Calculated properties

Within r2SCAN, NiPtBi3 in P21/m (-0.75% uniaxial strain along [001]) is found to have a d$_{max}$ from Ni to its first coordination shell of 2.893 angstrom.